Formula  Case  Theory  ³⁵Cl quadrupole coupling constant [MHz]  η_EFG  net unpaired spin inside the atomic Voronoi polyhedron [electrons]  net s-electron spin within the atom's projector augmented-wave sphere [electrons]  Local p-channel spin population (PAW-sphere projection) [electrons]  Nd↑ − Nd↓ in the atom's PAW sphere [electrons]
4H-silicon carbide  Cl substituting for C complexed with Ti substituting for Si (ClC–TiSi), 4H polytype, charge +2, spin 1/2, on the quasi-cubic site of C and the quasi-cubic site of Si, about Cs symmetry, nucleus: Cl with 3 Si at 2.28 to 2.31 Å and 1 Ti at 2.42 Å, part of the defect, 2.42 Å from the atom with the most spin  hybrid DFT (HSE06)  7.10  0.31  0.027  -0.001  -0.007  0.010